Computed values

LAK on r2SCAN geometries run on amorphous InGaZnO4 of low density (5.53 g/cm³), O atom (bonded to 1 In, 1 Ga and 1 Zn; 2.56 Å from the defect) at an O vacancy holding two H (charge +2; as one H on metal and a hydroxyl; the missing O was bonded to 1 In and 2 Ga; nearest metals Ga at 1.7 Å, In at 2.2 Å, Ga at 2.5 Å, Zn at 3.0 Å and Ga at 3.5 Å) (remark: such values missed their lab check; a learned potential made the glass) finished: ¹⁷O quadrupolar coupling constant C_Q = 3.96 MHz
transition-state theory on r2SCAN+rVV10 run on hydroxylated α-cristobalite SiO2(101) with 4.9 single silanols per nm², reaction O-WF5* + H2O → O-WF4(OH)* + HF (co-reactant's ligand exchange; following O-H* + WF6 → O-WF5* + HF; the grafted W is bonded to one O of the surface), in-plane supercell area 1.63 nm² (remark: this method missed its lab check on barriers) finished: base-10 logarithm of the per-site rate (s⁻¹, per free site) of barrier crossing from the gas at 1 Torr and 100 °C = 0.1, base-10 logarithm of the per-site rate (s⁻¹, per free site) of barrier crossing from the gas at 1 Torr and 200 °C = 0.1, base-10 logarithm of the per-site rate (s⁻¹, per free site) of barrier crossing from the gas at 1 Torr and 300 °C = 0.1, base-10 logarithm of the per-site rate (s⁻¹, per free site) of barrier crossing from the gas at 1 Torr and 400 °C = 0.1, log10(k/s⁻¹) from the adsorbed state at 100 °C = 1.9, log10(k/s⁻¹) from the adsorbed state at 200 °C = 3.8